Simulation summary

CuRuZr4 in Cmmm, +1% biaxial strain in the (100) plane / HSE06 / electronic density of states near the Fermi level (within about 0.2 eV): 0.513 states/eV per atom / ΔE vs. the undeformed cell: 2.463 meV atom⁻¹ / mean in-plane stress (negative in compression): 2.073 GPa
Zr3S4Te2 in P-3m1 / rVV10 / electronic density of states near the Fermi level (within about 0.2 eV): 0.277 states/eV per atom
NiSn in P63/mmc, on the lattice of AuSn / optB86b-vdW / electronic density of states near the Fermi level (within about 0.2 eV): 0.840 states/eV per atom / mean Fermi velocity ⟨vF⟩: 4.940 10⁵ m/s / largest local magnetic moment (spin contribution): 0.000 μB
VTiSi in P4/nmm / N12 / electronic density of states near the Fermi level (within about 0.2 eV): 0.543 states/eV per atom
AgNi2Ru in R-3m / LDA / electronic density of states near the Fermi level (within about 0.2 eV): 1.190 states/eV per atom / mean Fermi velocity ⟨vF⟩: 3.080 10⁵ m/s
NbZr2C in P-6m2 / HISS / electronic density of states near the Fermi level (within about 0.2 eV): 0.716 states/eV per atom
SnGaTi4 in P-6m2 / HSE12s / electronic density of states near the Fermi level (within about 0.2 eV): 0.537 states/eV per atom / polycrystalline shear modulus in the Voigt-Reuss-Hill approximation: 75.55 GPa / Young's modulus (Voigt–Reuss–Hill average): 190.7 GPa / elastic stiffness coefficient c11: 244.4 GPa / elastic stiffness coefficient c12: 122.3 GPa / elastic stiffness coefficient c13: 48.20 GPa
A15 vanadium-gallium, -1.5% biaxial strain in the (001) plane / PBEsol / electronic density of states near the Fermi level (within about 0.2 eV): 1.657 states/eV per atom / mean in-plane stress (negative in compression): -2.509 GPa
V3C in Cmcm / vdW-DF-cx / electronic density of states near the Fermi level (within about 0.2 eV): 0.527 states/eV per atom
In5Au2Sr in C2/m / r²SCAN / electronic density of states near the Fermi level (within about 0.2 eV): 0.329 states/eV per atom / polycrystalline shear modulus in the Voigt-Reuss-Hill approximation: 20.82 GPa / Young's modulus (Voigt–Reuss–Hill average): 55.67 GPa / Poisson's ratio from the Hill-averaged bulk and shear moduli: 0.337 / longitudinal sound velocity vl (polycrystalline): 3.098 km s⁻¹ / polycrystalline transverse sound velocity: 1.537 km s⁻¹
Mg2VTaN4 in P2/m / MS-PBEl / electronic density of states near the Fermi level (within about 0.2 eV): 0.221 states/eV per atom / spin polarization ratio near the Fermi energy: 62.90 % / largest local magnetic moment (spin contribution): 1.563 μB
VAgGe in P4/nmm, on the lattice of MgVGe / r²SCAN / electronic density of states near the Fermi level (within about 0.2 eV): 0.917 states/eV per atom / Drude ħω_p (rms average over x, y and z): 3.907 eV / free-carrier plasma energy in the ab plane: 4.343 eV / Drude plasma energy ħω_p along the c axis: 2.839 eV / product of resistivity and electron mean free path, averaged over directions: 11.01 10⁻¹⁶ Ω m² / in-plane ρλ product: 9.247 10⁻¹⁶ Ω m²
Sn2GeSi2 in R-3m, -1.6% biaxial strain in the (0001) plane / mBEEF / electronic density of states near the Fermi level (within about 0.2 eV): 0.111 states/eV per atom
MnCuGdGe2 in I-4m2 / N12 / electronic density of states near the Fermi level (within about 0.2 eV): 0.833 states/eV per atom / spin polarization ratio near the Fermi energy: -43.48 % / largest local magnetic moment (spin contribution): 6.706 μB
Fe3V in Pm-3m, -0.5% uniaxial strain along [111] / LDA (remark: doubtful) / electronic density of states near the Fermi level (within about 0.2 eV): 1.386 states/eV per atom / mean Fermi velocity ⟨vF⟩: 2.454 10⁵ m/s / spin polarization ratio near the Fermi energy: -29.69 % / largest local magnetic moment (spin contribution): 1.701 μB
CaLaAuGa in F-43m / WC / electronic density of states near the Fermi level (within about 0.2 eV): 0.657 states/eV per atom / mean Fermi velocity ⟨vF⟩: 4.681 10⁵ m/s
SnAg2GeTe4 in Fmm2 / r²SCAN / electronic density of states near the Fermi level (within about 0.2 eV): 0.057 states/eV per atom
AgZn3 in P-6m2, on the lattice of Au3Ag / HSE06 (remark: doubtful) / electronic density of states near the Fermi level (within about 0.2 eV): 0.269 states/eV per atom / mean Fermi velocity ⟨vF⟩: 10.05 10⁵ m/s
Al3GaN3As in Pm, +1.6% uniaxial strain along [100] / PBEsol / electronic density of states near the Fermi level (within about 0.2 eV): 0.078 states/eV per atom / ΔE vs. the undeformed cell: 2.377 meV atom⁻¹ / uniaxial normal stress (compression negative): 3.653 GPa
CuAgZn in P3m1 / r2SCAN+D3(BJ) / electronic density of states near the Fermi level (within about 0.2 eV): 0.249 states/eV per atom / mean Fermi velocity ⟨vF⟩: 11.71 10⁵ m/s / Drude ħω_p (rms average over x, y and z): 8.860 eV / free-carrier plasma energy in the ab plane: 8.608 eV / Drude plasma energy ħω_p along the c axis: 9.342 eV / product of resistivity and electron mean free path, averaged over directions: 8.254 10⁻¹⁶ Ω m²
β-elemental tin in I41/amd, +1.5% uniaxial strain along [100], other dimensions held / r²SCAN / electronic density of states near the Fermi level (within about 0.2 eV): 0.452 states/eV per atom / mean Fermi velocity ⟨vF⟩: 13.10 10⁵ m/s / ΔE vs. the undeformed cell: 1.561 meV atom⁻¹ / uniaxial normal stress (compression negative): 1.204 GPa
L12 TiCo3 in Pm-3m / PBEsol / electronic density of states near the Fermi level (within about 0.2 eV): 1.331 states/eV per atom / mean Fermi velocity ⟨vF⟩: 2.302 10⁵ m/s / spin polarization ratio near the Fermi energy: -42.49 %
BaNiPF in P4/nmm / HISS / electronic density of states near the Fermi level (within about 0.2 eV): 0.200 states/eV per atom
InTi5 in P-62m, +0.5% biaxial strain in the (0001) plane / r²SCAN / electronic density of states near the Fermi level (within about 0.2 eV): 0.821 states/eV per atom / ΔE vs. the undeformed cell: 0.631 meV atom⁻¹ / mean in-plane stress (negative in compression): 1.150 GPa
Sn2Ni2ScLa in P-3m1 / PBEsol / electronic density of states near the Fermi level (within about 0.2 eV): 0.490 states/eV per atom / polycrystalline shear modulus in the Voigt-Reuss-Hill approximation: 48.18 GPa / Young's modulus (Voigt–Reuss–Hill average): 123.8 GPa / elastic stiffness coefficient c11: 182.9 GPa / elastic stiffness coefficient c12: 89.60 GPa / elastic stiffness coefficient c13: 50.84 GPa
AlGa2NSb2 in P3m1 / LAK / electronic density of states near the Fermi level (within about 0.2 eV): 0.160 states/eV per atom
ScCaSe2 in P4/mmm / optB88-vdW / electronic density of states near the Fermi level (within about 0.2 eV): 0.462 states/eV per atom / mean Fermi velocity ⟨vF⟩: 5.082 10⁵ m/s
Mo4Re2TaTi in R-3m / r2SCAN+rVV10 / electronic density of states near the Fermi level (within about 0.2 eV): 0.401 states/eV per atom
Au4AgIn in C2/m, -1.6% uniaxial strain along [001] / optB86b-vdW / electronic density of states near the Fermi level (within about 0.2 eV): 0.301 states/eV per atom
V2Ta2CN3 in Pm / LAK / electronic density of states near the Fermi level (within about 0.2 eV): 0.518 states/eV per atom
tricobalt nitride in P-6m2 / LDA / electronic density of states near the Fermi level (within about 0.2 eV): 0.843 states/eV per atom / mean Fermi velocity ⟨vF⟩: 2.264 10⁵ m/s / spin polarization ratio near the Fermi energy: -54.70 % / largest local magnetic moment (spin contribution): 1.851 μB
Ti2Mo2Cu in I4/mmm / WC / electronic density of states near the Fermi level (within about 0.2 eV): 1.014 states/eV per atom